Simulation summary

| compound | space group | system | method | remark | axial ⁹¹Zr hyperfine coupling b (A∥ = a + 2b) [MHz] |
|---|---|---|---|---|---|
| baddeleyite (zirconium oxide) | - | C substituting for O, charge +3, spin 1/2, on the O site with 3 Zr at a mean 2.09 Å, about C1 symmetry, nucleus: Zr with 6 O at 2.03 to 2.32 Å and 1 C at 2.48 Å, 2.48 Å from the atom with the most spin | hybrid DFT (HSE06) | the isotropic part lacks core polarization | -7.65 |
| monoclinic hafnium zirconate (HfZrO₄) | Pc | C substituting for O, polar orthorhombic phase, Hf and Zr in alternate (001) planes, charge -1, spin 1/2, on the O site with 2 Hf and 2 Zr at a mean 2.19 Å, about C1 symmetry, nucleus: Zr with 6 O at 2.04 to 2.32 Å and 1 C at 2.19 Å, 2.19 Å from the atom with the most spin | PBEsol on HSE06 geometries | this charge is never the stable one; the isotropic part lacks core polarization | -8.36 |
| zircon-type ZrSiO₄ | - | vacant Si site, charge -3, spin 1/2, about Cs symmetry, nucleus: Zr with 8 O at 1.91 to 2.37 Å, 4.52 Å from the atom with the most spin | DD-PBE0 on HSE06 geometries | this charge is never the stable one; the isotropic part lacks core polarization | -0.54 |